DFT results

r2SCAN predicts that Au2Sb [P6_3/mmc] has a density of states N(E) averaged over approximately EF ± 0.4 eV of 0.370 states/eV per atom.

r2SCAN gives the Pt(Ge) defect in Hf3Ge2 [P4/mbm] (substituted fraction x = 1/12) a density of states N(E) averaged over approximately EF ± 0.4 eV of 0.641 states/eV per atom.

mTASK predicts that a neutral Nb-on-Pd antisite in NbRhPtPd [I-4m2] (32-atom cell) has a density of states N(E) averaged over approximately EF ± 0.4 eV of 0.518 states/eV per atom.

HSE06 predicts that LiSr3IrO6 [R-3c] has a density of states N(E) averaged over approximately EF ± 0.4 eV of 0.028 states/eV per atom, a spin polarization near EF of -99.24 % and a largest local magnetic moment (spin contribution) of 1.046 Bohr magnetons.

r2SCAN gives the Vac(Zr)^{0} defect in ScZrP2 [R-3m] (52-atom host supercell) a density of states N(E) averaged over approximately EF ± 0.4 eV of 0.288 states/eV per atom.

PBEsol gives the Sb(Mn) defect in L21 MnCo2Ge (substituted fraction x = 1/8) a density of states N(E) averaged over approximately EF ± 0.4 eV of 0.421 states/eV per atom, a spin polarization near EF of 41.78 %, a cell spin magnetic moment of 38 Bohr magnetons and a largest local magnetic moment (spin contribution) of 3.127 Bohr magnetons.

PBEsol gives Hf2Zr2CN3 [R-3m] a density of states N(E) averaged over approximately EF ± 0.4 eV of 0.284 states/eV per atom.

PBEsol gives the Vac(O)^{0} defect (6-fold site) in ordered Ba0.5Ca0.5TaO3 [P4/mmm] (30-atom host supercell) a density of states N(E) averaged over approximately EF ± 0.4 eV of 0.244 states/eV per atom.

HSE06 predicts that the La(Y) defect (8-fold site) in Y3Pd2Ga [P4/mmm] (substituted fraction x = 1/12) has a density of states N(E) averaged over approximately EF ± 0.4 eV of 0.483 states/eV per atom.

HSE06 gives Y3ZrAs4 [Cmmm] a density of states N(E) averaged over approximately EF ± 0.4 eV of 0.212 states/eV per atom.

r2SCAN gives the Ir(Mo)^{0} defect (site 2 of 3) in V6Mo5Ir [Immm] (24-atom host supercell) a density of states N(E) averaged over approximately EF ± 0.4 eV of 0.542 states/eV per atom.

LDA gives the Ni(Cu) defect (site 1 of 2) in famatinite (Cu3SbS4) (substituted fraction x = 1/12) a density of states N(E) averaged over approximately EF ± 0.4 eV of 0.382 states/eV per atom.

v2-sregTM gives Ge substituting for Si (site 5 of 5) in TaW4Si10 [I4/mmm] (10% Ge) a density of states N(E) averaged over approximately EF ± 0.4 eV of 0.177 states/eV per atom.

revTPSS predicts that a neutral Ta vacancy (site 3 of 7) in Ta13Nb3 [Amm2] (32-atom cell) (remark: doubtful) has a density of states N(E) averaged over approximately EF ± 0.4 eV of 1.217 states/eV per atom.

r2SCAN+SOC gives the Vac(W)^{0} defect (site 1 of 5) in W5MoIr5Cu [Pm] (24-atom host supercell) a density of states N(E) averaged over approximately EF ± 0.4 eV of 0.703 states/eV per atom.

HSE12s gives Hf5Te8 [C2/m] a density of states N(E) averaged over approximately EF ± 0.4 eV of 0.381 states/eV per atom.

HSE06 gives Ta substituting for Mo (next to 1 Al, 3 Ti and 4 W) in TiW2Mo4Al [R-3m] (1 in 16) a density of states N(E) averaged over approximately EF ± 0.4 eV of 0.639 states/eV per atom.

HISS predicts that the Sb(Ge) defect in ordered InSn0.5Ge0.5Te2 [P2/m] (substituted fraction x = 1/4) has a density of states N(E) averaged over approximately EF ± 0.4 eV of 0.320 states/eV per atom.

BEEF-vdW predicts that the Ta(Nb) defect in A15 Nb3Ir (substituted fraction x = 1/24) has a density of states N(E) averaged over approximately EF ± 0.4 eV of 0.771 states/eV per atom.

HSE06 predicts that a neutral Cu vacancy in Ag2CuSn [P4/mmm] (32-atom cell) has a density of states N(E) averaged over approximately EF ± 0.4 eV of 0.260 states/eV per atom.

HSE06 gives Pb substituting for In in InAu5Sb2 [P21/m] (1 in 4) a density of states N(E) averaged over approximately EF ± 0.4 eV of 0.305 states/eV per atom.

rev-vdW-DF2 gives TiTeSe2 [Pm] a density of states N(E) averaged over approximately EF ± 0.4 eV of 0.292 states/eV per atom and an enthalpy of mixing ΔH_mix from the P21/m end members TiSe3 and TiTe3 of 4.158 meV/atom.

HSE06 predicts that the Sn(Ti) defect in TiGaF6 [R-3] (substituted fraction x = 1/4) has a density of states N(E) averaged over approximately EF ± 0.4 eV of 0.132 states/eV per atom, a spin polarization near EF of 99.73 %, a cell spin magnetic moment of 2 Bohr magnetons and a largest local magnetic moment (spin contribution) of 0.532 Bohr magnetons.

r2SCAN predicts that a neutral In-on-Mg antisite (9-fold site) in SrMg5In2 [Immm] (24-atom cell) has a density of states N(E) averaged over approximately EF ± 0.4 eV of 0.341 states/eV per atom.